DFT results

With BLYP, we obtain for MnAuLi in I4mm (spins up-up-down) a magnetic moment of 0.42 μB per atom.

With BEEF-vdW, we obtain for Fe5Al3 in Cmmm a magnetic moment of 0.96 μB per atom.

Calculations on LaCo6As2 in P4/mmm with PBEsol yield a magnetic moment of 0.95 μB per atom.

Calculations on Mg2GdAu in I4/mmm with TASK yield a magnetic moment of 0.00 μB per atom.

With AM05, we obtain for Ti2TaV3C4 in P-3m1 (pressure: 4 GPa) a magnetic moment of 0.17 μB per atom.

With PBEsol, we obtain for SrRuO3 (SRO) in I4/mcm ((100) plane strained biaxially by +2.4%, remaining dimensions unchanged) a magnetic moment of 0.36 μB per atom. Measurements on unstrained SrRuO3 (orthorhombic) find a saturation moment per atom of 0.28 μB (low temperature).

Calculations on NiPd4In in Cmmm with PBEsol yield a magnetic moment of 0.11 μB per atom.

Calculations on WMn2GaB4 in Pmmm with LDA yield a magnetic moment of 0.23 μB per atom.

With r²SCAN, we obtain for Co4Pd3Pt2 in C2/m (in the Co4Pd3Ni2 lattice) a magnetic moment of 1.06 μB per atom.

Calculations on RuAgF6 in R-3 (uniaxial strain ε = -2.4% along [0001]) with HSE06 yield a magnetic moment of 0.38 μB per atom.

With HSEsol, we obtain for MgMnO2 in P21/m (shear strain of +1.5% between the [100] and [010] directions) a magnetic moment of 0.00 μB per atom.

With r²SCAN, we obtain for BaCrS2 in P4/nmm (+3% biaxial strain in the (001) plane, other dimensions held) a magnetic moment of 1.00 μB per atom.